Relaxed structures from a DFT study of an adlayer of vtms on Al/Cu-terminated θ-CuAl2(101)

They can include metastable forms and reference structures, such as a clean host or a free molecule. Learned potentials proposed many of the starting structures, and made any amorphous part.

A slab (Al64C10Cu32H24Si2), relaxed in rev-vdW-DF2 with the first 40 atoms held:
132
Lattice="14.366 0 0 -5.9777 13.0633 0 0 0 25" pbc="T T F"
Al 4.841 0.175 6
Al 9.481 1.808 6
Al -0.245 3.441 6
Al 4.395 5.074 6
Al 9.035 6.707 6
Al -0.691 8.339 6
Al 3.949 9.972 6
Al 8.589 11.605 6
Cu 0.677 1.055 6.348
Cu 5.317 2.688 6.348
Cu 9.958 4.321 6.348
Cu 0.232 5.954 6.348
Cu 4.872 7.587 6.348
Cu 9.512 9.22 6.348
Cu -0.214 10.852 6.348
Cu 4.426 12.485 6.348
Al 12.49 0.901 6.696
Al 2.764 2.534 6.696
Al 7.404 4.167 6.696
Al -2.322 5.8 6.696
Al 2.318 7.433 6.696
Al 6.958 9.066 6.696
Al -2.768 10.699 6.696
Al 1.872 12.332 6.696
Al 7.045 1.556 7.896
Al 11.685 3.189 7.896
Al 1.959 4.822 7.896
Al 6.599 6.455 7.896
Al -3.127 8.088 7.896
Al 1.513 9.721 7.896
Al 6.153 11.353 7.896
Al -3.573 12.986 7.896
Cu 4.492 1.402 8.244
Cu 9.132 3.035 8.244
Cu -0.594 4.668 8.244
Cu 4.046 6.301 8.244
Cu 8.686 7.934 8.244
Cu -1.04 9.567 8.244
Cu 3.6 11.2 8.244
Cu 8.24 12.833 8.244
Al 10.03 0.645 8.582
Al 0.283 2.289 8.581
Al 4.943 3.903 8.602
Al 9.553 5.565 8.586
Al -0.129 7.173 8.597
Al 4.5 8.819 8.619
Al 9.144 10.445 8.578
Al -0.591 12.075 8.61
Al 12.451 0.878 9.747
Al 2.735 2.459 9.747
Al -2.361 5.763 9.715
Al 6.961 9.053 9.727
Al 1.868 12.29 9.719
Al 7.399 4.141 9.762
Al 2.316 7.359 9.772
Al -2.797 10.635 9.765
Cu 3.626 0.076 10.147
Cu 8.259 1.764 10.11
Cu -1.513 3.372 10.135
Cu 3.179 4.982 10.141
Cu 7.36 11.571 10.123
Cu 7.79 6.638 10.229
Cu -1.898 8.265 10.15
Cu 2.772 9.86 10.241
Al 5.686 1.542 10.438
Al 0.609 4.73 10.461
Al 4.78 11.324 10.53
Al -4.904 12.957 10.502
Al 10.223 3.345 10.63
Al 9.87 7.991 10.563
Al 0.218 9.672 10.57
Al 5.152 6.59 10.701
Al 9.925 0.648 11.609
Al 4.785 3.809 11.65
Al -0.248 7.033 11.622
Al 9.061 10.403 11.604
Al 0.164 2.183 11.669
Al -0.637 12.006 11.677
Cu 7.362 0.39 11.933
Cu 12.005 2.032 12.017
Cu 2.282 3.522 12.011
Cu 6.86 5.153 11.978
Cu -2.746 6.899 12.021
Cu 1.876 8.348 12.017
Cu 6.518 10.273 11.987
Cu -3.189 11.77 12.036
Al 9.444 5.576 12.137
Al 4.419 8.893 12.179
Al 7.251 2.764 12.341
Al 12.116 4.546 12.288
Al 2.171 5.935 12.348
Al 7.157 7.969 12.31
Al -2.795 9.383 12.345
Al 2.139 11.213 12.298
Al 6.487 12.724 12.345
Al 2.756 1.183 12.359
C 8.44 5.875 13.909
C 3.305 9.111 13.913
H 7.501 5.263 13.982
C 8.054 7.36 14.002
H 2.383 8.467 13.962
C 2.866 10.58 14.047
H 8.945 8.007 14.104
H 5.278 6.479 14.308
H 3.716 11.246 14.283
H 10.475 3.219 14.489
H 2.107 10.731 14.836
H 7.4 7.577 14.863
H -2.739 6.219 15.013
H 6.346 9.706 14.996
H 3.782 6.025 15.147
H 8.875 2.819 15.153
C 4.685 6.654 15.22
C 9.779 3.429 15.318
Si 9.345 5.256 15.466
Si 4.2 8.461 15.46
C 10.878 6.289 15.817
H 10.622 7.353 15.942
C 5.675 9.561 15.857
H 5.273 6.288 16.077
H 10.254 3.072 16.247
H 5.332 10.557 16.178
H 2.104 7.921 16.715
H 6.266 9.133 16.684
H 7.253 4.843 16.779
H 11.35 5.947 16.752
C 8.163 5.445 16.925
C 2.998 8.534 16.91
H 7.859 6.493 17.071
H 2.666 9.564 17.11
H 3.471 8.152 17.828
H 8.642 5.105 17.857

A slab (Al64C15Cu32H36Si3), relaxed in rev-vdW-DF2 with the first 40 atoms held:
150
Lattice="14.366 0 0 -5.9777 13.0633 0 0 0 25" pbc="T T F"
Al 4.841 0.175 6
Al 9.481 1.808 6
Al -0.245 3.441 6
Al 4.395 5.074 6
Al 9.035 6.707 6
Al -0.691 8.339 6
Al 3.949 9.972 6
Al 8.589 11.605 6
Cu 0.677 1.055 6.348
Cu 5.317 2.688 6.348
Cu 9.958 4.321 6.348
Cu 0.232 5.954 6.348
Cu 4.872 7.587 6.348
Cu 9.512 9.22 6.348
Cu -0.214 10.852 6.348
Cu 4.426 12.485 6.348
Al 12.49 0.901 6.696
Al 2.764 2.534 6.696
Al 7.404 4.167 6.696
Al -2.322 5.8 6.696
Al 2.318 7.433 6.696
Al 6.958 9.066 6.696
Al -2.768 10.699 6.696
Al 1.872 12.332 6.696
Al 7.045 1.556 7.896
Al 11.685 3.189 7.896
Al 1.959 4.822 7.896
Al 6.599 6.455 7.896
Al -3.127 8.088 7.896
Al 1.513 9.721 7.896
Al 6.153 11.353 7.896
Al -3.573 12.986 7.896
Cu 4.492 1.402 8.244
Cu 9.132 3.035 8.244
Cu -0.594 4.668 8.244
Cu 4.046 6.301 8.244
Cu 8.686 7.934 8.244
Cu -1.04 9.567 8.244
Cu 3.6 11.2 8.244
Cu 8.24 12.833 8.244
Al 10.032 0.636 8.599
Al 0.287 2.296 8.611
Al 4.957 3.911 8.586
Al 9.565 5.56 8.608
Al -0.146 7.173 8.58
Al 4.477 8.816 8.606
Al 9.146 10.44 8.595
Al -0.632 12.099 8.578
Al 2.755 2.513 9.71
Al -2.323 5.764 9.71
Al 6.947 9.024 9.708
Al 1.835 12.273 9.708
Al 12.485 0.864 9.765
Al 7.4 4.096 9.767
Al 2.278 7.399 9.755
Al -2.774 10.668 9.76
Cu 8.26 1.724 10.138
Cu 3.168 5.038 10.121
Cu -1.928 8.294 10.111
Cu 2.686 9.891 10.133
Cu 7.361 11.559 10.111
Cu 3.571 0.092 10.222
Cu -1.478 3.355 10.23
Cu 7.83 6.588 10.233
Al 4.778 11.335 10.432
Al 5.659 1.397 10.514
Al 0.565 4.787 10.524
Al 9.847 8.014 10.486
Al 5.275 6.435 10.562
Al 0.053 9.85 10.631
Al 0.946 0.071 10.69
Al 10.245 3.301 10.697
Al 9.887 0.543 11.634
Al 4.817 3.802 11.564
Al -0.241 7.176 11.595
Al 8.957 10.371 11.601
Al 4.392 8.752 11.688
Cu -2.789 6.93 11.938
Cu 6.424 10.17 11.924
Cu 7.402 0.285 11.992
Cu 11.97 1.876 11.988
Cu 2.292 3.718 11.962
Cu 6.922 5.097 12.004
Cu 1.85 8.543 12.02
Cu -3.337 11.686 11.972
Al -0.751 12.07 12.14
Al 0.186 2.344 12.15
Al 9.474 5.595 12.169
Al 2.964 1.428 12.299
Al 7.231 2.687 12.33
Al -2.136 4.666 12.304
Al 2.269 6.166 12.34
Al 7.192 7.935 12.294
Al -2.952 9.299 12.339
Al 1.951 11.033 12.298
Al 6.345 12.54 12.345
C -0.859 2.606 13.907
C 8.375 5.833 13.912
C -1.741 12.395 13.916
C 3.856 0.818 13.996
H 12.569 1.989 13.969
C -1.25 4.089 14.008
H 7.453 5.189 13.958
C 7.935 7.301 14.039
H -2.682 11.787 13.99
H 4.749 1.463 14.095
H -0.362 4.74 14.114
H 10.337 3.195 14.314
H 8.786 7.97 14.267
H -4.894 13.018 14.331
H 0.264 9.727 14.501
H 7.181 7.455 14.833
H 3.202 1.044 14.855
H 2.194 3.196 14.948
H -1.908 4.301 14.867
H 11.413 6.432 14.991
H 1.45 12.736 15.008
C 0.499 0.155 15.244
H 8.844 2.749 15.164
C 9.749 3.377 15.229
H -1.327 9.347 15.195
H 7.973 12.605 15.184
C -0.416 9.952 15.339
Si 0.044 1.974 15.452
Si 9.268 5.187 15.46
Si -0.836 11.784 15.474
C 1.534 3.066 15.819
C 0.704 12.813 15.813
H 6.426 0.815 15.93
C 10.744 6.289 15.854
H 10.341 3.013 16.084
H 1.198 4.069 16.129
H -4.892 12.855 16.104
H 10.398 7.285 16.172
H 0.071 9.601 16.264
H 2.131 2.647 16.645
H 7.174 4.648 16.717
H 11.336 5.866 16.682
H 1.178 12.478 16.75
H 12.34 1.463 16.765
H -2.923 11.39 16.801
C 13.233 2.088 16.922
C 8.067 5.264 16.91
C -2.009 11.99 16.938
H 12.899 3.123 17.094
H 7.733 6.293 17.107
H -2.309 13.04 17.076
H -0.64 1.741 17.844
H 8.54 4.885 17.83
H -1.527 11.656 17.871

A slab (Al64C15Cu32H36Si3), relaxed in rev-vdW-DF2 with the first 40 atoms held:
150
Lattice="14.366 0 0 -5.9777 13.0633 0 0 0 25" pbc="T T F"
Al 4.841 0.175 6
Al 9.481 1.808 6
Al -0.245 3.441 6
Al 4.395 5.074 6
Al 9.035 6.707 6
Al -0.691 8.339 6
Al 3.949 9.972 6
Al 8.589 11.605 6
Cu 0.677 1.055 6.348
Cu 5.317 2.688 6.348
Cu 9.958 4.321 6.348
Cu 0.232 5.954 6.348
Cu 4.872 7.587 6.348
Cu 9.512 9.22 6.348
Cu -0.214 10.852 6.348
Cu 4.426 12.485 6.348
Al 12.49 0.901 6.696
Al 2.764 2.534 6.696
Al 7.404 4.167 6.696
Al -2.322 5.8 6.696
Al 2.318 7.433 6.696
Al 6.958 9.066 6.696
Al -2.768 10.699 6.696
Al 1.872 12.332 6.696
Al 7.045 1.556 7.896
Al 11.685 3.189 7.896
Al 1.959 4.822 7.896
Al 6.599 6.455 7.896
Al -3.127 8.088 7.896
Al 1.513 9.721 7.896
Al 6.153 11.353 7.896
Al -3.573 12.986 7.896
Cu 4.492 1.402 8.244
Cu 9.132 3.035 8.244
Cu -0.594 4.668 8.244
Cu 4.046 6.301 8.244
Cu 8.686 7.934 8.244
Cu -1.04 9.567 8.244
Cu 3.6 11.2 8.244
Cu 8.24 12.833 8.244
Al 10.01 0.644 8.588
Al 0.28 2.278 8.618
Al 4.924 3.926 8.578
Al 9.545 5.551 8.582
Al -0.165 7.181 8.58
Al 4.504 8.809 8.626
Al 9.178 10.445 8.619
Al -0.598 12.1 8.583
Al 12.448 0.838 9.746
Al 2.741 2.547 9.706
Al 7.384 4.101 9.705
Al -2.357 5.714 9.704
Al 2.272 7.431 9.729
Al 1.845 12.288 9.738
Al 6.967 9.012 9.758
Al -2.724 10.683 9.754
Cu 8.228 1.727 10.142
Cu -1.509 3.348 10.126
Cu 3.107 5.061 10.11
Cu 2.693 9.918 10.149
Cu 7.377 11.542 10.119
Cu 3.597 0.137 10.167
Cu 7.826 6.594 10.238
Cu -1.882 8.228 10.194
Al 5.662 1.479 10.527
Al 5.212 6.484 10.514
Al 9.89 7.906 10.549
Al 4.805 11.346 10.472
Al -4.929 13.036 10.535
Al 10.208 3.255 10.581
Al 0.422 5.047 10.614
Al 0.068 9.741 10.647
Al 9.91 0.572 11.645
Al 4.705 3.827 11.607
Al 9.018 10.371 11.599
Al 0.188 2.298 11.672
Al 4.425 8.79 11.69
Cu 2.175 3.764 11.949
Cu 6.769 5.127 11.882
Cu -2.741 6.685 11.935
Al -0.777 12.086 11.911
Cu 7.386 0.345 12.026
Cu 12.018 1.912 11.998
Cu 1.9 8.581 12.039
Cu 6.486 10.182 11.969
Cu -3.289 11.77 11.965
Al 9.368 5.497 12.144
Al -0.27 7.314 12.19
Al -2.852 9.363 12.213
Al 2.902 1.48 12.281
Al 7.303 2.806 12.337
Al 11.957 4.322 12.325
Al 2.33 6.218 12.289
Al 7.122 7.842 12.347
Al 1.833 11.055 12.34
Al 6.475 12.626 12.353
C -1.917 12.331 13.709
C 3.776 0.754 13.939
H 4.727 1.328 13.948
C -1.423 7.526 13.907
C 8.79 6.019 14.049
H -2.27 6.791 13.952
C -2.017 8.944 13.985
H -2.791 11.715 14.026
C 7.995 7.334 14.103
H 8.693 8.194 14.192
H -1.232 9.697 14.169
H -1.105 11.928 14.347
H 4.74 6.574 14.419
H 8.207 5.175 14.457
H 0.58 4.943 14.565
H 0.516 1.293 14.721
H 9.712 6.085 14.656
H -2.762 9.048 14.796
H 5.556 9.517 14.893
H -5.026 12.662 15.041
H 2.652 3.581 15.097
H 5.702 5.226 15.067
H 1.795 7.888 15.071
H -0.992 4.562 15.306
C 5.356 6.252 15.278
C 1.063 0.632 15.413
C -0.084 5.179 15.414
Si -0.522 7.008 15.501
Si 2.876 1.13 15.555
Si 6.797 7.434 15.562
C 1.006 8.06 15.818
H 0.763 9.134 15.804
C 6.14 9.187 15.767
C 3.041 2.966 15.924
H 6.961 9.91 15.905
H 4.098 3.239 16.072
H 4.695 6.206 16.159
H 0.429 4.857 16.335
H 0.557 0.686 16.391
H 5.485 9.252 16.651
H 2.492 3.243 16.837
H -2.672 6.715 16.756
H 1.422 7.826 16.812
H -2.42 12.113 16.783
C 3.67 0.133 16.946
C -1.727 7.256 16.932
H 4.747 0.35 17.025
H 8.084 5.9 17.07
C 7.708 6.932 17.135
H -1.97 8.319 17.082
H 8.571 7.592 17.319
H 3.207 0.374 17.916
H -1.297 6.877 17.873
H 7.044 6.995 18.012

A slab (Al64C15Cu32H36Si3), relaxed in rev-vdW-DF2 with the first 40 atoms held:
150
Lattice="14.366 0 0 -5.9777 13.0633 0 0 0 25" pbc="T T F"
Al 4.841 0.175 6
Al 9.481 1.808 6
Al -0.245 3.441 6
Al 4.395 5.074 6
Al 9.035 6.707 6
Al -0.691 8.339 6
Al 3.949 9.972 6
Al 8.589 11.605 6
Cu 0.677 1.055 6.348
Cu 5.317 2.688 6.348
Cu 9.958 4.321 6.348
Cu 0.232 5.954 6.348
Cu 4.872 7.587 6.348
Cu 9.512 9.22 6.348
Cu -0.214 10.852 6.348
Cu 4.426 12.485 6.348
Al 12.49 0.901 6.696
Al 2.764 2.534 6.696
Al 7.404 4.167 6.696
Al -2.322 5.8 6.696
Al 2.318 7.433 6.696
Al 6.958 9.066 6.696
Al -2.768 10.699 6.696
Al 1.872 12.332 6.696
Al 7.045 1.556 7.896
Al 11.685 3.189 7.896
Al 1.959 4.822 7.896
Al 6.599 6.455 7.896
Al -3.127 8.088 7.896
Al 1.513 9.721 7.896
Al 6.153 11.353 7.896
Al -3.573 12.986 7.896
Cu 4.492 1.402 8.244
Cu 9.132 3.035 8.244
Cu -0.594 4.668 8.244
Cu 4.046 6.301 8.244
Cu 8.686 7.934 8.244
Cu -1.04 9.567 8.244
Cu 3.6 11.2 8.244
Cu 8.24 12.833 8.244
Al 10.01 0.644 8.588
Al 0.281 2.278 8.619
Al 4.924 3.926 8.577
Al 9.545 5.551 8.582
Al -0.164 7.181 8.581
Al 4.505 8.809 8.627
Al 9.179 10.445 8.619
Al -0.597 12.1 8.583
Al 12.448 0.838 9.746
Al 2.742 2.548 9.706
Al 7.383 4.102 9.704
Al -2.356 5.714 9.704
Al 2.272 7.431 9.729
Al 1.845 12.289 9.738
Al 6.969 9.012 9.759
Al -2.724 10.683 9.755
Cu 8.228 1.727 10.142
Cu -1.508 3.348 10.126
Cu 3.108 5.062 10.109
Cu 2.694 9.919 10.149
Cu 7.378 11.542 10.119
Cu 3.598 0.136 10.167
Cu 7.827 6.595 10.239
Cu -1.881 8.228 10.194
Al 5.662 1.48 10.527
Al 5.213 6.484 10.514
Al 4.806 11.346 10.472
Al -4.928 13.036 10.535
Al 10.209 3.256 10.581
Al 0.424 5.047 10.614
Al 9.892 7.909 10.55
Al 0.069 9.742 10.647
Al 9.911 0.572 11.645
Al 4.707 3.829 11.607
Al 9.021 10.373 11.599
Al 0.189 2.298 11.672
Al 4.426 8.79 11.692
Cu 2.176 3.764 11.948
Cu 6.77 5.128 11.883
Cu -2.738 6.687 11.935
Al -0.776 12.087 11.912
Cu 7.387 0.346 12.026
Cu 12.019 1.913 11.998
Cu 1.903 8.582 12.039
Cu 6.487 10.182 11.97
Cu -3.287 11.771 11.966
Al 9.37 5.498 12.144
Al -0.267 7.314 12.19
Al -2.846 9.365 12.215
Al 2.904 1.48 12.28
Al 7.306 2.809 12.336
Al 11.959 4.322 12.325
Al 2.333 6.218 12.288
Al 7.12 7.841 12.349
Al 1.835 11.056 12.341
Al 6.477 12.627 12.353
C -1.915 12.336 13.711
C 3.786 0.76 13.935
H 4.739 1.331 13.934
C -1.417 7.525 13.908
C 8.799 6.026 14.05
H -2.266 6.792 13.952
C -2.009 8.944 13.987
H -2.79 11.723 14.03
C 8.008 7.343 14.101
H 8.708 8.202 14.177
H -1.224 9.697 14.172
H -1.102 11.932 14.348
H 8.216 5.184 14.461
H 4.774 6.532 14.471
H 0.548 4.918 14.558
H 0.532 1.301 14.741
H 9.724 6.092 14.652
H -2.754 9.049 14.799
H 5.529 9.496 14.892
H 2.662 3.598 15.073
H 5.765 5.216 15.14
H 1.824 7.827 15.069
H -5.002 12.674 15.073
H -1.022 4.559 15.312
C 5.404 6.24 15.33
C 1.087 0.648 15.435
C -0.105 5.164 15.411
Si -0.514 7 15.499
Si 2.899 1.152 15.556
Si 6.827 7.452 15.574
C 1.033 8.025 15.809
H 0.813 9.105 15.777
C 6.14 9.197 15.758
C 3.062 2.993 15.902
H 6.949 9.938 15.861
H 4.12 3.271 16.036
H 4.753 6.204 16.219
H 0.412 4.837 16.328
H 0.589 0.71 16.416
H 5.505 9.266 16.656
H 2.522 3.278 16.819
H -2.663 6.749 16.764
H 1.437 7.798 16.809
H -2.37 12.153 16.797
C -1.707 7.271 16.935
C 3.71 0.175 16.95
H 4.786 0.404 17.021
H 8.172 5.973 17.087
C 7.772 6.997 17.141
H -1.929 8.338 17.086
H 8.622 7.68 17.3
H 3.25 0.42 17.92
H -1.28 6.885 17.874
H 7.122 7.059 18.028

A slab (Al64C15Cu32H36Si3), relaxed in rev-vdW-DF2 with the first 40 atoms held:
150
Lattice="14.366 0 0 -5.9777 13.0633 0 0 0 25" pbc="T T F"
Al 4.841 0.175 6
Al 9.481 1.808 6
Al -0.245 3.441 6
Al 4.395 5.074 6
Al 9.035 6.707 6
Al -0.691 8.339 6
Al 3.949 9.972 6
Al 8.589 11.605 6
Cu 0.677 1.055 6.348
Cu 5.317 2.688 6.348
Cu 9.958 4.321 6.348
Cu 0.232 5.954 6.348
Cu 4.872 7.587 6.348
Cu 9.512 9.22 6.348
Cu -0.214 10.852 6.348
Cu 4.426 12.485 6.348
Al 12.49 0.901 6.696
Al 2.764 2.534 6.696
Al 7.404 4.167 6.696
Al -2.322 5.8 6.696
Al 2.318 7.433 6.696
Al 6.958 9.066 6.696
Al -2.768 10.699 6.696
Al 1.872 12.332 6.696
Al 7.045 1.556 7.896
Al 11.685 3.189 7.896
Al 1.959 4.822 7.896
Al 6.599 6.455 7.896
Al -3.127 8.088 7.896
Al 1.513 9.721 7.896
Al 6.153 11.353 7.896
Al -3.573 12.986 7.896
Cu 4.492 1.402 8.244
Cu 9.132 3.035 8.244
Cu -0.594 4.668 8.244
Cu 4.046 6.301 8.244
Cu 8.686 7.934 8.244
Cu -1.04 9.567 8.244
Cu 3.6 11.2 8.244
Cu 8.24 12.833 8.244
Al 10.01 0.644 8.588
Al 0.28 2.278 8.618
Al 4.922 3.926 8.577
Al 9.545 5.551 8.582
Al -0.166 7.181 8.581
Al 4.504 8.81 8.626
Al 9.178 10.445 8.619
Al -0.598 12.1 8.583
Al 12.448 0.838 9.746
Al 2.74 2.547 9.706
Al 7.382 4.101 9.703
Al -2.357 5.714 9.704
Al 2.272 7.431 9.729
Al 1.845 12.288 9.738
Al 6.968 9.012 9.759
Al -2.724 10.682 9.754
Cu 8.228 1.727 10.142
Cu -1.51 3.348 10.127
Cu 3.106 5.061 10.11
Cu 2.692 9.918 10.149
Cu 7.377 11.542 10.119
Cu 3.597 0.137 10.167
Cu 7.825 6.594 10.238
Cu -1.882 8.227 10.194
Al 5.662 1.478 10.527
Al 5.211 6.481 10.512
Al 9.889 7.906 10.55
Al 4.805 11.346 10.471
Al -4.929 13.036 10.535
Al 10.206 3.257 10.582
Al 0.422 5.045 10.614
Al 0.067 9.741 10.647
Al 9.909 0.572 11.645
Al 4.705 3.824 11.606
Al 9.017 10.37 11.599
Al 0.187 2.298 11.671
Al 4.422 8.789 11.687
Cu 2.174 3.763 11.95
Cu 6.768 5.124 11.88
Cu -2.742 6.685 11.936
Al -0.777 12.087 11.91
Cu 7.387 0.345 12.026
Cu 12.017 1.912 11.998
Cu 1.899 8.581 12.039
Cu 6.485 10.181 11.969
Cu -3.289 11.769 11.963
Al 9.365 5.503 12.148
Al -0.271 7.314 12.19
Al -2.853 9.363 12.212
Al 2.901 1.478 12.282
Al 7.307 2.806 12.337
Al 11.953 4.321 12.326
Al 2.325 6.217 12.289
Al 7.1 7.835 12.346
Al 1.834 11.055 12.34
Al 6.473 12.625 12.354
C -1.915 12.328 13.708
C 3.769 0.748 13.942
C -1.424 7.526 13.907
H 4.716 1.329 13.962
H -2.272 6.793 13.952
C -2.016 8.945 13.984
H -2.784 11.706 14.022
C 8.788 6.029 14.053
C 7.957 7.322 14.108
H 8.63 8.199 14.22
H -1.229 9.698 14.165
H -1.101 11.929 14.346
H 4.742 6.405 14.383
H 8.233 5.17 14.469
H 0.56 4.933 14.564
H 0.497 1.256 14.702
H 9.713 6.124 14.652
H -2.76 9.052 14.797
H 5.383 9.38 14.867
H -5.032 12.625 15.007
H 2.613 3.557 15.111
H 5.748 5.11 15.071
H 1.804 7.861 15.071
H -1.013 4.564 15.308
C 5.355 6.123 15.258
C 1.044 0.592 15.391
C -0.1 5.174 15.414
Si -0.523 7.006 15.5
Si 2.852 1.105 15.554
Si 6.736 7.373 15.552
C 5.987 9.091 15.742
C 1.013 8.046 15.815
H 0.781 9.123 15.791
C 2.997 2.939 15.938
H 6.766 9.859 15.87
H 4.049 3.219 16.102
H 4.68 6.064 16.127
H 0.412 4.849 16.334
H 0.53 0.631 16.365
H 5.332 9.126 16.627
H 2.433 3.204 16.847
H -2.675 6.735 16.758
H 1.423 7.815 16.812
H -2.441 12.084 16.771
C 3.641 0.103 16.944
C -1.724 7.266 16.933
H 4.715 0.327 17.034
H 8.082 5.912 17.079
C 7.65 6.922 17.138
H -1.956 8.331 17.084
H 8.473 7.628 17.332
H 3.167 0.333 17.911
H -1.297 6.883 17.873
H 6.972 6.949 18.005

A slab (Al64C20Cu32H48Si4), relaxed in rev-vdW-DF2 with the first 40 atoms held:
168
Lattice="14.366 0 0 -5.9777 13.0633 0 0 0 25" pbc="T T F"
Al 4.841 0.175 6
Al 9.481 1.808 6
Al -0.245 3.441 6
Al 4.395 5.074 6
Al 9.035 6.707 6
Al -0.691 8.339 6
Al 3.949 9.972 6
Al 8.589 11.605 6
Cu 0.677 1.055 6.348
Cu 5.317 2.688 6.348
Cu 9.958 4.321 6.348
Cu 0.232 5.954 6.348
Cu 4.872 7.587 6.348
Cu 9.512 9.22 6.348
Cu -0.214 10.852 6.348
Cu 4.426 12.485 6.348
Al 12.49 0.901 6.696
Al 2.764 2.534 6.696
Al 7.404 4.167 6.696
Al -2.322 5.8 6.696
Al 2.318 7.433 6.696
Al 6.958 9.066 6.696
Al -2.768 10.699 6.696
Al 1.872 12.332 6.696
Al 7.045 1.556 7.896
Al 11.685 3.189 7.896
Al 1.959 4.822 7.896
Al 6.599 6.455 7.896
Al -3.127 8.088 7.896
Al 1.513 9.721 7.896
Al 6.153 11.353 7.896
Al -3.573 12.986 7.896
Cu 4.492 1.402 8.244
Cu 9.132 3.035 8.244
Cu -0.594 4.668 8.244
Cu 4.046 6.301 8.244
Cu 8.686 7.934 8.244
Cu -1.04 9.567 8.244
Cu 3.6 11.2 8.244
Cu 8.24 12.833 8.244
Al 10.034 0.64 8.59
Al 0.268 2.3 8.601
Al 4.949 3.905 8.59
Al 9.548 5.565 8.601
Al -0.138 7.171 8.59
Al 4.462 8.831 8.601
Al 9.143 10.437 8.591
Al -0.624 12.097 8.601
Al 2.753 2.495 9.693
Al -2.333 5.761 9.692
Al 6.947 9.027 9.692
Al 1.861 12.293 9.692
Al 12.483 0.863 9.764
Al 7.398 4.129 9.764
Al 2.312 7.394 9.764
Al -2.774 10.661 9.763
Cu 8.243 1.765 10.11
Cu 3.157 5.03 10.111
Cu -1.929 8.297 10.11
Cu 7.351 11.562 10.11
Cu 3.584 0.079 10.223
Cu -1.502 3.344 10.225
Cu 7.779 6.611 10.223
Cu 2.692 9.876 10.225
Al 5.631 1.475 10.481
Al 0.546 4.74 10.48
Al 9.825 8.008 10.481
Al 4.74 11.272 10.48
Al 0.953 0.053 10.685
Al 10.235 3.318 10.686
Al 5.149 6.583 10.685
Al 0.064 9.851 10.686
Al 9.865 0.574 11.575
Al 4.78 3.84 11.577
Al -0.307 7.105 11.575
Al 8.973 10.372 11.578
Cu 7.346 0.379 11.916
Cu 2.259 3.643 11.915
Cu -2.826 6.913 11.917
Cu 6.453 10.175 11.915
Cu 11.94 1.88 11.983
Cu 6.858 5.148 11.982
Cu 1.768 8.412 11.983
Cu -3.317 11.68 11.98
Al 0.159 2.307 12.145
Al 9.441 5.574 12.145
Al 4.353 8.838 12.146
Al -0.731 12.105 12.146
Al 2.97 1.399 12.297
Al 7.205 2.748 12.331
Al -2.113 4.67 12.298
Al 2.115 6.012 12.332
Al 7.164 7.931 12.296
Al -2.965 9.281 12.331
Al 2.086 11.202 12.299
Al 6.309 12.543 12.332
C -0.867 2.59 13.91
C 8.413 5.855 13.908
C 3.329 9.122 13.912
C -1.755 12.388 13.911
C 3.844 0.811 14.007
H 12.557 1.98 13.973
C -1.245 4.075 14.008
H 7.47 5.246 13.97
C 8.034 7.34 14.006
H 2.387 8.514 13.974
C 2.953 10.608 14.01
H -2.698 11.78 13.972
H 4.737 1.454 14.119
H -0.352 4.718 14.125
H 8.928 7.983 14.122
H 3.847 11.249 14.125
H 10.343 3.194 14.322
H 5.252 6.458 14.326
H 0.173 9.727 14.324
H -4.917 12.994 14.323
H 3.182 1.029 14.861
H 2.184 3.183 14.946
H -1.91 4.29 14.861
H 7.37 7.556 14.86
H 6.378 9.714 14.946
H 2.289 10.825 14.863
H -2.903 6.442 14.96
H 1.293 12.981 14.956
C 0.486 0.132 15.242
H 8.849 2.781 15.185
C 9.765 3.394 15.239
H 3.758 6.053 15.192
C 4.677 6.661 15.244
H -1.319 9.314 15.192
C -0.403 9.928 15.242
H 7.956 12.585 15.192
Si 0.037 1.953 15.452
Si 9.312 5.214 15.451
Si 4.231 8.483 15.454
Si -0.855 11.749 15.453
C 1.529 3.045 15.82
C 10.801 6.307 15.829
C 5.726 9.572 15.821
C 0.635 12.841 15.828
H 6.272 0.775 16.148
H 10.356 3.028 16.095
H 1.19 4.045 16.138
H 5.268 6.294 16.098
H 10.458 7.306 16.141
H 0.19 9.564 16.097
H 5.389 10.57 16.146
H -4.898 12.83 16.096
H 2.132 2.623 16.64
H 6.331 9.145 16.637
H 1.236 12.416 16.648
H 11.396 5.886 16.655
H 12.334 1.444 16.766
H 7.238 4.696 16.755
H 2.163 7.976 16.77
H -2.926 11.233 16.761
C 13.228 2.067 16.925
C 8.131 5.32 16.92
C 3.057 8.599 16.927
C -2.034 11.859 16.923
H 12.895 3.102 17.099
H 7.796 6.354 17.098
H 2.725 9.635 17.099
H -2.371 12.893 17.096
H -0.646 1.716 17.846
H 8.621 4.966 17.841
H 3.55 8.251 17.849
H -1.543 11.509 17.845
